Computed values

r²SCAN+D3(BJ) gives Hf3NbAl2 in P-3m1, No. 164 a cell volume per atom of 18.8 A^3/atom.
vdW-DF3-opt1 predicts that Cs2GaH4Cl in P4/mmm, No. 123 has a cell volume per atom of 25.7 A^3/atom.